Computed values

| Formula | Space group | Case | Method | Remark | Result |
|---|---|---|---|---|---|
| Mg4PdAu2 | R-3m | - | PBEsol | without LO-TO splitting | highest phonon wavenumber at q = 0 (without LO–TO splitting) 281 cm-1 |
| BeZnSeTe | Pmm2, no. 25 | neutral interstitial Te (Te(i)), 32-atom cell, from the pure elements | optPBE-vdW | doubtful: it includes the strain energy of another functional's geometry | energy of formation 3.2 eV |
| Ti2NbCN2 | I4mm, no. 107 | (1 0 0) face, 6.1 Å film | BLYP | - | D(E) averaged from about 0.2 eV below to about 0.2 eV above EF 0.553 states/eV per atom |
| Cu3AgBi2O8 | P-1, no. 2 | - | HSE06 | - | magnetic moment 0.1 μB/atom |
| HfTaAu | P4/nmm, no. 129 | - | r²SCAN+SOC | doubtful: it includes the strain energy of another functional's geometry | formation energy from the elements -0.4 eV/atom |
| Sr6LiMgPd6 | C2/m, no. 12 | - | HSE06 | - | volume 26 Å^3/atom |
| TaMoNiAl | F-43m | (110) surface, 8.7 Å film | HISS | - | calculated band gap Eg 0.0 eV |
| LaAg4Zn | F-43m, no. 216 | Sm replacing La (Sm(La)), 1 in 4 | PBEsol | - | substitution energy E_sub 0.2 eV |